Computed values

Calculations on C on N's site next to a vacancy of N in beta-Si3N4 (space group P63/m) with DFT-HSE06 yield a pair binding energy (energy released on pairing) for p-type limit, EF = Ev of -0.86 eV, a pair binding energy (energy released on pairing) for EF = Ev + Eg/2 of 1.19 eV, a pair binding energy (energy released on pairing) for n-type limit, EF = Ec of -1.13 eV and a pair binding energy (energy released on pairing) for neutral defects of 2.02 eV.